ZnGaON (Pmc21)
functional: r²SCAN
hole mass (along a): 0.39 m_e
hole mass (along c): 2.8 m_e
hole mass (along b): 26 m_e

Li4CuOsO6 (C2)
functional: r²SCAN
hole mass (at 19° from the normal to the ab plane): 4.6 m_e
hole mass (along b): 5.1 m_e
hole mass (at 19° from a): 7.2 m_e

double perovskite Sr2CuTeO6
functional: r²SCAN
hole mass (in the ab plane): 2.2 m_e
hole mass (along c): 1.0 m_e

Tl2NpGeSe4 (P2/m)
functional: r2SCAN+rVV10
hole mass (at 6° from [101]): 0.32 m_e
hole mass (along b): 0.35 m_e
hole mass (along [10−1]): 1.8 m_e